Simulation summary

monoclinic ZrO2 (space group P21/c), Nb on Zr's site, charge 0, spin 1/2, about C1 symmetry, nucleus: Zr with 7 O at 2.04 to 2.28 Å, 3.32 Å from the atom with the most spin by PBEsol on HSE06 geometries (remark: not checked against measurements) -> quadrupolar coupling constant of ⁹¹Zr -22.5 MHz
ordered Hf₀.₅Zr₀.₅O₂ (space group #7), N_O-N_O pair, polar orthorhombic phase, Hf and Zr in alternate (001) planes, charge +1, spin 1/2, on the O site with 1 Hf and 2 Zr at a mean 2.11 Å and the O site with 1 Hf and 2 Zr at a mean 2.11 Å, about C1 symmetry, nucleus: Zr with 6 O at 2.11 to 2.34 Å and 1 N at 2.19 Å, 3.03 Å from the atom with the most spin by HSE -> quadrupolar coupling constant of ⁹¹Zr 22.8 MHz, asymmetry parameter of the electric-field-gradient (EFG) tensor 0.69, N↑ − N↓ in the atom's Voronoi cell 0.038 electrons, site-projected net spin of s character (PAW sphere) 0.011 electrons, net p-electron spin within the atom's projector augmented-wave sphere 0.004 electrons, Nd↑ − Nd↓ in the atom's PAW sphere 0.024 electrons